{"compound": "Ba6NiPt", "space_group": "#163", "method": "r²SCAN", "formation energy [eV atom⁻¹]": -0.2}
{"compound": "MgSe2O6F2", "space_group": "P-3", "method": "r2SCAN+rVV10", "formation energy [eV atom⁻¹]": -1.4}
{"compound": "Ag2AsNa4P", "space_group": "#38", "method": "r²SCAN", "formation energy [eV atom⁻¹]": -0.5}
{"compound": "Cl5CuRbSb", "space_group": "#15", "method": "r2SCAN+rVV10", "formation energy [eV atom⁻¹]": -1.3}
{"compound": "Cu4Ti3Zn2", "space_group": "#66", "method": "r²SCAN", "formation energy [eV atom⁻¹]": -0.2}
{"compound": "B4CaRh", "space_group": "#65", "method": "r²SCAN", "formation energy [eV atom⁻¹]": -0.5}
{"compound": "AcCl6InPb", "space_group": "#102", "method": "r2SCAN+rVV10", "formation energy [eV atom⁻¹]": -1.9}
{"compound": "Ac4Br5Ir", "space_group": "#71", "method": "r2SCAN+rVV10", "formation energy [eV atom⁻¹]": -1.8}
{"compound": "LuPt2Si", "space_group": "#62", "method": "r²SCAN", "formation energy [eV atom⁻¹]": -1.2}
{"compound": "La4Ni2Rh", "space_group": "Fdd2", "method": "r²SCAN", "formation energy [eV atom⁻¹]": -0.4}
{"compound": "Co4Ge2ScSn4", "space_group": "#121", "method": "r²SCAN", "formation energy [eV atom⁻¹]": -0.1}
{"compound": "Co6FeNi", "space_group": "#38", "method": "r²SCAN", "formation energy [eV atom⁻¹]": 0.0}